TiCo6Ge6 (P6/mmm) / PET-OMat-S (machine-learned potential) / enthalpy of formation: -0.29 eV/atom
TaNbTc2 (Fm-3m) / SevenNet-0 (machine-learned potential) / enthalpy of formation: -0.42 eV/atom